Simulation summary

electron-attachment-induced cleavage of vapor-phase GeH2Cl into neutral GeH2 and the atomic chlorine anion by CCSD(T)//ωB97X-D3(BJ) (remark: not checked against measurements) -> thermochemical threshold energy at 0 K -0.56 eV
rock salt AlN with Cr on 8.33% of the cation sites, stress-free, one quasi-random Al44Cr4N48 cell by r2SCAN+rVV10 (remark: an electronic state is unsure) -> effective coordination number of Al 6.0, mean bond length of Al 2.020 Å, effective coordination number of Cr 6.0, mean bond length of Cr 2.055 Å, effective coordination number of N 6.0, mean bond length of N 2.023 Å